Computed values

Within HSE12, monoclinic Ni2PtCo3FeMn (P2/m) ((001)-plane biaxial strain: +1.2%) is found to have a N(E) within ~0.2 eV of E_F of 0.231 states/eV per atom, a DOS spin polarization near E_F of -36.29 % and a highest spin magnetic moment among all atomic sites of 4.029 μ_B.